- IrCr (Pmma): rMS-RPBEl (remark: doubtful) average band velocity magnitude at EF 3.763 10⁵ m/s